- Pt4NiCu5, (100) film, about 13 Å thick (on the ordered crystal's own axes), with Co for the outermost Cu: r²SCAN net spin moment 0.40 μ_B/atom
- HgIn2Se2Te2 [C2], aluminum substituting for indium (Al_In) (site 1 of 2), on 1 of 10 sublattice sites: r²SCAN unit-cell edge length a 8.594 angstrom, length of lattice vector b 11.97 angstrom, unit-cell parameter c 6.156 angstrom, mean dopant-site bond length (CN = 4) 2.530 angstrom, atomic volume change ΔΩ/Ω_0 -1.162 %
- YCuAs2 [C2/m], antimony substituting for arsenic (Sb_As) (4-fold site), on 1 of 16 sublattice sites: MS1 (remark: doubtful: the cells may differ in a second way, such as a distortion that only some of them made, so their differences needn't come from the stated change) average DOS within approximately ±0.4 eV of the Fermi level 0.184 states/eV per atom
- ZrMnZn4 [F-43m], neutral missing manganese atom (v_Mn), 24-atom cell, μ_i = μ_i(pure element): HSE (remark: doubtful: it includes the strain energy of another functional's geometry) defect formation enthalpy ΔH_f 1.28 eV
- ScHfN2 [R-3m], (11-20) face, slab thickness = 9.5 Å: rMS-RPBEl average DOS within approximately ±0.2 eV of the Fermi level 0.425 states/eV per atom
- RhAg3Zn4 [P4/mmm], (110) face, slab thickness = 8.6 Å: HISS (remark: doubtful: it includes the strain energy of another functional's geometry) γ_surf 1.23 J/m2
- Pb3Sn2S5 [C2/m], (100) face, slab thickness = 10.6 Å: HSE calculated direct gap E_g,dir 0.787 eV
- α-Cs3Sb2Cl9 [P-3m1], mercury substituting for antimony (Hg_Sb), on 1 of 4 sublattice sites: WC (remark: doubtful) M_tot per cell 0.323 μ_B, largest on-site spin moment 0.063 μ_B
- Sr2Ag3AlSn4 [P-4m2]: GGA-PBEsol average DOS within approximately ±0.4 eV of the Fermi level 0.277 states/eV per atom
- Sn2Cd2PbSeTe4 [Cmmm]: PET-OMAD-S (machine-learned potential) B_0 45 GPa
- NH4At [P-43m]: r²SCAN calculated band gap E_g 2.91 eV
- LT-TiPtGe, gold substituting for titanium (Au_Ti), on 1 of 8 sublattice sites: rSCAN (remark: doubtful: it includes the strain energy of another functional's geometry) substitution energy 4.37 eV